{"compound": "a-GaZnO (Ga:Zn = 1:1)", "system": "Ga atom (bonded to 5 O; 3.33 Å from the defect) at an O vacancy with one H 2.5 Å away (charge -1; as H on metal; the missing O was bonded to 1 Ga and 2 Zn; the metals nearest to the vacant site are Ga at 1.6 Å, Zn at 1.7 Å, Zn at 2.2 Å, Ga at 2.9 Å and Ga at 3.3 Å)", "method": "HSE06 on r²SCAN geometries", "remark": "such values missed their lab check; a learned potential made the glass; metals trap two of the electrons", "NQCC C_Q for Ga-71 [MHz]": -14.3}
{"compound": "amorphous Ga2O3", "system": "Ga atom (bonded to 4 O; 3.50 Å from the defect) at interstitial H (charge -1; as H on metal; nearest metals Ga at 1.5 Å, Ga at 2.5 Å, Ga at 2.8 Å, Ga at 3.2 Å and Ga at 3.4 Å)", "method": "LAK on r²SCAN geometries", "remark": "such values missed their lab check; a learned potential made the glass; usually not the lowest form at this charge", "NQCC C_Q for Ga-71 [MHz]": 12.6}
{"compound": "amorphous Ga-Zn oxide (Ga:Zn = 5:1)", "system": "Ga atom (bonded to 4 O; 3.94 Å from the defect) at interstitial H (charge -1; as H on metal; nearest metals Zn at 1.6 Å, Ga at 1.7 Å, Ga at 3.0 Å, Ga at 3.1 Å and Ga at 3.6 Å)", "method": "HSE06 on r²SCAN geometries", "remark": "such values missed their lab check; a learned potential made the glass; usually not the lowest form at this charge", "NQCC C_Q for Ga-71 [MHz]": 14.0}